Crystal & Space group & Case & Method & Remark & Result \\
\hline
tetragonal perovskite HfO$_{3}$Sr & - & Cd dopant on a Sr site ($\mathrm{Cd_{Sr}}$), 1 in 8 & HSE06 & doubtful: the cell's symmetry or starting geometry may have kept it from a lower structure & substitution energy 4.8 eV \\
Mn13Si3 & Pm-3m & Fe substituting for Mn (site 2 of 4), 1 in 26 & PBEsol & doubtful & density of states within about 0.4 eV of the Fermi level 1.127 states/eV per atom; spin polarisation near the Fermi level 44.07 %; net spin moment of the cell 12.13 μB; largest spin moment on one atom 2.135 μB \\
AsS$_{2}$Sb$_{2}$ & C2/m, #12 & Pt dopant on a Sb site ($\mathrm{Pt_{Sb}}$) (3-fold site), 1 in 12 & rVV10 & - & substitution energy 1.0 eV \\
GeIn$_{2}$MgO$_{6}$ & R3, #146 & neutral Mg-on-In antisite defect ($\mathrm{Mg_{In}}$) (site 1 of 2), 40-atom cell & PBEsol & doubtful: the moment doesn't fit the electron count, so bands are partly filled on this k-mesh & calculated widest gap near the Fermi level 2.148 eV; calculated gap between filled and empty levels 0.000 eV \\